amorphous HfO$_{2}$ with 6.7×10¹⁴ OH/cm², reaction Si3H8 → SiH(SiH3)2* + H*, surface cell area 1.19 nm², p = 10 Pa / transition-state theory on ωB97M-V//r2SCAN+rVV10 (remark: r2SCAN+rVV10 missed its lab check on sticking probabilities; one patch of a glass that a learned potential made; with estimated vibrations) / log10 of the first-order rate constant for reaction of the adsorbed species, in s⁻¹, at 250 °C: 0.2
SiOCH model surface of methylated a-SiO$_{2}$ (2.8 Si-CH$_{3}$/nm², 1.4 OH/nm²), reaction O-[C3H9Si]* + Mn(iPr-amd)2 → O-Mn(iPr-amd)* + [C3H9Si]iPr-amd (Mn(iPr-amd)2 = bis(N,N'-diisopropylacetamidinato)manganese) at a full inhibitor layer of (dimethylamino)trimethylsilane (bound by SiMe3(NMe2) + H* → SiC3H9* + C2H7N; 0.7 per nm²), surface cell area 1.45 nm², p = 10 Pa / transition-state theory on r2SCAN+rVV10 (remark: not checked against measurements; one patch of a glass that a learned potential made; the slab may have a lower form; with estimated vibrations) / log10 of the pre-exponential factor for the reaction from the adsorbed state in s⁻¹ at 250 °C: 9.3 / log10 of the first-order rate constant for reaction of the adsorbed species, in s⁻¹, at 250 °C: -11.2
bare tungsten(110), reaction HfCp(NMe2)3 → Hf(C5H5)(NMe2)2* + NMe2* (HfCp(NMe2)3 = (cyclopentadienyl)tris(dimethylamido)hafnium) at a full inhibitor layer of butanethiol (bound by BuSH → C4H9S* + ½ H2; 6.1 per nm²), surface cell area 1.48 nm², p = 10 Pa / transition-state theory on rev-vdW-DF2//r2SCAN+rVV10 (remark: not checked against measurements; from a constrained structure, not a true saddle; the final products' energy is unknown; with estimated vibrations) / log10 of the net rate per site in s⁻¹ at 150 °C, for this reaction in the absence of competing ones: -117.3 / log10 of the net rate per site in s⁻¹ at 250 °C, for this reaction in the absence of competing ones: -96.2 / log10 of the net rate per site in s⁻¹ at 350 °C, for this reaction in the absence of competing ones: -81.9
amorphous Si3N4 with 4.3 NH2 and 4.3 NH per nm², tetrakis(dimethylamido)hafnium adsorbed on a full inhibitor layer of phenol (bound by phenol → C6H5O* + H*; 1.7 per nm²), less one molecule per cell,, 1.16 nm² cell / ωB97M-V//r2SCAN+rVV10 (remark: not checked against measurements; one patch of a glass that a learned potential made; the slab has a lower form) / E$_{ads}$ of the molecule (negative = bound): -1.22 eV
TiN(111), with a full layer of F in the places of the next N versus methylated amorphous SiO2 (a model of SiOCH), with 2.8 Si-CH3 and 1.4 OH per nm², initial uptake of tricarbonyl(2,3-dimethylbutadiene)ruthenium with no inhibitor, 10 Pa precursor partial pressure / transition-state theory on rev-vdW-DF2//r2SCAN+rVV10 (no better than guessing on published processes) (remark: this method missed its lab check on sticking probabilities; first steps on ideal surfaces, not a film's selectivity; one patch of a glass that a learned potential made; the limits are for a further step that takes 1 s or no time; the slab may have a lower form; this approach missed its lab check on selectivity; uptake on F-covered TiN may be too high; uptake on SiOCH may be too low) / lower limit of log10 of the uptake rate on F-covered TiN over that on SiOCH (250 °C): -4.8 / lower limit of log10 of the uptake rate on F-covered TiN over that on SiOCH (350 °C): -3.7 / upper limit of log10 of the uptake rate on F-covered TiN over that on SiOCH (250 °C): -2.4 / upper limit of log10 of the uptake rate on F-covered TiN over that on SiOCH (350 °C): -1.2
bare ruthenium(0001), reaction imidazole → C3H3N2* + H* (by C-H scission), surface cell area 1.01 nm² / RPBE//r2SCAN+rVV10 (remark: r2SCAN+rVV10 missed its lab check on barriers; a lower path may exist) / transition-state energy relative to the adsorbed state: 0.26 eV / saddle-point energy relative to the isolated reactants: 0.04 eV
amorphous Al$_{2}$O$_{3}$ with 7.2×10¹⁴ OH/cm², MoCl5 adsorbed on a full inhibitor layer of benzoic acid (bound by PhCOOH + OH* → C7H5O2* + H2O; 4.5 per nm²), less one molecule per cell,, surface cell area 1.11 nm², p = 10 Pa / transition-state theory on rev-vdW-DF2//r2SCAN+rVV10 (remark: not checked against measurements; one patch of a glass that a learned potential made; the slab has a lower form; with estimated vibrations) / base-10 logarithm of the equilibrium fractional coverage of the intact adsorbate at 400 °C, without reactions: -8.3
Cu2O(100) with 5.6 bridging OH per nm² (a model of copper's native oxide), carrying the product of Ru(C6H6)(chd) → C12H13Ru* + H* (by C-H scission, and then H2O leaves to the gas, taking the surface's OH with it), reaction Ru(chd)(C6H5)* + H2 → Ru(C6H5)(H2)* + chd (with the co-reactant's H-H bond parted), surface cell area 1.43 nm² / rev-vdW-DF2//r2SCAN+rVV10 (remark: not checked against measurements; a higher saddle may lie on the way; a lower path may exist; an unconfirmed saddle; the precursor's own reaction is doubtful; the saddle may be that of another motion) / transition-state energy relative to the adsorbed state: 1.31 eV / saddle-point energy relative to the isolated reactants: 1.21 eV
bare rhodium(111), MoOCl4 adsorbed, surface cell area 0.99 nm², p = 10 Pa / transition-state theory on rev-vdW-DF2//r2SCAN+rVV10 (remark: this method missed its lab check on desorption; a lower, reacted state exists; its electronic state is in doubt; r2SCAN+rVV10's magnetism here may be an artefact) / base-10 logarithm of the equilibrium fractional coverage of the intact adsorbate at 250 °C, without reactions: 0.0
TiN(100) (clean surface), reaction EtI → I* + C2H5* (EtI = iodoethane), surface cell area 1.16 nm² / r2SCAN+rVV10 (remark: not checked against measurements) / reaction energy to the adsorbed products, relative to the separated reactants: -2.24 eV
bare NiSi(010), in the setting Pnma, whose b is the shortest axis, reaction [C4H9S]* + Ru(tmm)(CO)3 → [C4H9S]Ru(tmm)(CO)2* + CO (Ru(tmm)(CO)3 = tricarbonyl(trimethylenemethane)ruthenium) at a full inhibitor layer of butanethiol (bound by BuSH → C4H9S* + H*; 4.4 per nm²), 1.13 nm² cell / r2SCAN+rVV10 (remark: not checked against measurements; the slab has a lower form) / reaction energy to the adsorbed products, relative to the separated reactants: 1.35 eV / reaction energy from the separated reactants to the separated products: 2.07 eV
bare Mo(110), reaction Ta(NtBu)(NMe2)3 → C10H26N4Ta* + H* (by C-H scission; Ta(NtBu)(NMe2)3 = (tert-butylimido)tris(dimethylamido)tantalum) at a full inhibitor layer of butanethiol (bound by BuSH → C4H9S* + ½ H2; 5.9 per nm²), less one molecule per cell,, 1.54 nm² cell / optB88-vdW//r2SCAN+rVV10 (remark: not checked against measurements; from a constrained structure, not a true saddle) / saddle-point energy relative to the isolated reactants: 2.89 eV / inhibitor-induced shift in transition-state energy (inhibited minus uninhibited surface, each at its best site): 5.74 eV
distorted bare cubic TaN(100) surface, reaction Si(nPr)(OMe)3 → C6H15O3Si* + H* (by C-H scission, on the surface's metal atoms; Si(nPr)(OMe)3 = trimethoxy(propyl)silane), surface cell area 1.54 nm² / optB88-vdW//r2SCAN+rVV10 (remark: not checked against measurements; a structure isn't fully relaxed; its electronic state is in doubt; the ideal slab's distortion is peculiar to this cell) / reaction energy to the adsorbed products, relative to the separated reactants: -3.19 eV
bare copper(110), reaction MoCl5 → MoCl4* + Cl* at a full inhibitor layer of (dimethylamino)trimethylsilane (bound by SiMe3(NMe2) → SiC5H14N* + ½ H2; 1.9 per nm²), surface cell area 1.08 nm² / r2SCAN+rVV10 (remark: an unconfirmed saddle; the inhibitors move aside, over an unknown barrier) / partial charge of the reacting Mo atom at the transition state from Bader analysis: 1.31 e / partial charge of the reacting Cl atom at the transition state from Bader analysis: -0.57 e
dimerized (100) face of Si$_{0.5}$Ge$_{0.5}$ (2×1 reconstruction, every dimer atom singly H-terminated), reaction Ge-H* + PH2(tBu) → Ge-PH2* + isobutane (PH2(tBu) = (tert-butyl)phosphine), surface cell area 1.22 nm² / rev-vdW-DF2//r2SCAN+rVV10 (remark: r2SCAN+rVV10 missed its lab check on barriers; a lower path may exist; a structure isn't fully relaxed; one random arrangement of the alloy) / transition-state energy relative to the adsorbed state: 2.70 eV / saddle-point energy relative to the isolated reactants: 2.36 eV
bare Cu(111) versus hydroxylated monoclinic HfO2(-111), with 2.3 terminal OH and 2.3 bridging OH per nm², initial uptake of (cyclopentadienyl)tris(dimethylamido)hafnium with no inhibitor, precursor at 10 Pa / transition-state theory on optB88-vdW//r2SCAN+rVV10 (no better than guessing on published processes) (remark: r2SCAN+rVV10 missed its lab check on sticking probabilities; first steps on ideal surfaces, not a film's selectivity; this approach missed its lab check on selectivity; uptake on Cu(111) may be too high) / log10 of the uptake rate on Cu(111) over that on crystalline HfO2 (150 °C): -0.1 / log10 of the uptake rate on Cu(111) over that on crystalline HfO2 (250 °C): -0.8 / log10 of the uptake rate on Cu(111) over that on crystalline HfO2 (350 °C): -1.6
Co(0001), with a full layer of H in fcc hollows, reaction Ru(tmm)(CO)3 → C7H5O3Ru* + H* (by C-H scission; Ru(tmm)(CO)3 = tricarbonyl(trimethylenemethane)ruthenium), 0.84 nm² cell, gas at 10 Pa / transition-state theory on rev-vdW-DF2//r2SCAN+rVV10 (remark: this method missed its lab check on sticking probabilities; another reaction may be faster; with estimated vibrations) / E$_{a}$(from adsorbed state, 250 °C) in the Arrhenius rate law: 2.20 eV / log10 of the first-order rate constant for reaction of the adsorbed species, in s⁻¹, at 250 °C: -10.1 / log10 k$_{r}$ (reverse reaction, k$_{r}$ in s⁻¹) at 250 °C: 8.9 / log10 of the reaction probability at 250 °C: -23.9
amorphous WO$_{3}$ with 4.1 OH/nm² (model of the native oxide on W), tetrakis(dimethylamido)hafnium adsorbed on a full inhibitor layer of 3-hexyne (bound by hexyne + H* → C6H11*; 2.7 per nm²), less one molecule per cell,, surface cell area 1.46 nm² / transition-state theory on HSE06-D3(BJ)//r2SCAN+rVV10 (remark: not checked against measurements; one patch of a glass that a learned potential made; with estimated vibrations) / Arrhenius E$_{des}$ for intact molecular desorption at 250 °C: 0.94 eV / log10 of the molecular desorption rate constant in s⁻¹ at 150 °C: 7.9 / log10 of the molecular desorption rate constant in s⁻¹ at 250 °C: 10.0 / log10 of the molecular desorption rate constant in s⁻¹ at 350 °C: 11.5
NiAl(110) (clean surface), reaction [C4H9S]* + MoCl5 → Cl* + [C4H9S]MoCl4 at a full inhibitor layer of butanethiol (bound by BuSH → C4H9S* + ½ H2; 6.5 per nm²), less one molecule per cell,, surface cell area 0.92 nm², p = 10 Pa / transition-state theory on optB88-vdW//r2SCAN+rVV10 (remark: not checked against measurements; a lower path may exist; each molecule is taken to wait as the bound ion; from a constrained structure, not a true saddle; the reference layer relaxed to a lower form; the top may be a constrained point on the way into the layer; with estimated vibrations) / log10 of the reaction probability at 400 °C: -8.5
bare RuO2(110), HfCl4 adsorbed, 1.18 nm² cell / transition-state theory on rev-vdW-DF2//r2SCAN+rVV10 (remark: this method missed its lab check on desorption; its electronic state is in doubt; r2SCAN+rVV10's magnetism here may be an artefact) / Arrhenius E$_{des}$ for intact molecular desorption at 250 °C: 2.96 eV / log10 of the molecular desorption rate constant in s⁻¹ at 150 °C: -17.5 / log10 of the molecular desorption rate constant in s⁻¹ at 250 °C: -10.7 / log10 of the molecular desorption rate constant in s⁻¹ at 350 °C: -6.2 / log10 of the molecular desorption rate constant in s⁻¹ at 450 °C: -2.9